Q: What does HSE06 give for Ga on Si's site next to Ga on Si's site in 4H-SiC (P63mc) (in its lowest form at each charge) (remark: not checked against measurements)?
A: The ΔEf (q = -1, EF = E_VBM) at a hydrostatic volume change ΔV/V0 = -1.5% is 194 meV, the ΔEf (q = -1, EF = E_VBM) at a hydrostatic volume change ΔV/V0 = +1.5% is -191 meV, the change in defect formation energy at -2% biaxial strain in the (001) plane for charge state -1, with the Fermi level at the VBM is 287 meV, the change in defect formation energy at +2% biaxial strain in the (001) plane for charge state -1, with the Fermi level at the VBM is -477 meV, the formation enthalpy change of the defect in charge state -1 with uniaxial loading along [100] to -1% strain, preferred orientation, Fermi energy at the valence-band edge is -65 meV and the formation enthalpy change of the defect in charge state -1 with uniaxial loading along [100] to +1% strain, preferred orientation, Fermi energy at the valence-band edge is -148 meV.

Q: What does r²SCAN with HSE06 band edges give for Li on Ti's site in cubic SrTiO3 (Pm-3m) (with the pure elements as reservoirs) (remark: not checked against measurements)?
A: The formation energy with the Fermi level at midgap is 7.00 eV and the stable charge state q at midgap EF is -3 e.

Task: estimate the r²SCAN+rVV10//rev-vdW-DF2 result for the formation of SiBrI* and I* from adsorbed SiBrI₂ on (010)-oriented ScSi with Sc/Si surface termination (Miller indices for c < a < b) (remark: not checked against measurements).
Answer: reaction energy for separately adsorbed reactants and products -1.20 eV

Task: estimate the r2SCAN result for a freestanding 1.83 nm (112) film of Al₃Ti (I4/mmm) (D022 structure, 8 atomic planes, 300 K, transport direction [1-10]) (remark: not checked against measurements; magnetic here, unlike the bulk, perhaps spuriously; functionals differ widely on its moments).
Answer: ballistic electrical conductance per unit width with a rigid -0.2 eV shift of the Fermi level 7.61 G₀/nm, ballistic electrical conductance per unit width with a rigid -0.1 eV shift of the Fermi level 7.89 G₀/nm, ballistic electrical conductance per unit width with a rigid +0.1 eV shift of the Fermi level 6.75 G₀/nm and ballistic electrical conductance per unit width with a rigid +0.2 eV shift of the Fermi level 6.32 G₀/nm